formula, system, theory, remark, "binding energy of the occupied level numbered 7 from the HOMO, degenerate sets counted once [eV]", "binding energy of the occupied level numbered 8 from the HOMO, degenerate sets counted once [eV]", "binding energy of the occupied level numbered 9 from the HOMO, degenerate sets counted once [eV]", "binding energy of the occupied level numbered 10 from the HOMO, degenerate sets counted once [eV]", "binding energy of the occupied level numbered 11 from the HOMO, degenerate sets counted once [eV]", "binding energy of the occupied level numbered 12 from the HOMO, degenerate sets counted once [eV]"
gaseous Rh(CO)(NH3), name: ammine(carbonyl)rhodium, G0W0@ωB97X-D3(BJ)//ωB97X-D3(BJ), not checked against measurements, 12.9, 14.8, 15.1, 17.9, 18.3, 29.4
gaseous WCl5(SH), name: pentachloro(sulfanyl)tungsten, G0W0@ωB97X-D3(BJ)//ωB97X-D3(BJ), not checked against measurements, 14.0, 14.4, 14.4, 14.9, 15.3, 15.7